Simulation summary

Compound  Space group  Theory  Mean force constant of Sb by r2SCAN [N/m]
ErCuSb2  P4/nmm  r²SCAN, harmonic  114
Zr3Ni3Sb4  I-43d  r²SCAN, harmonic  164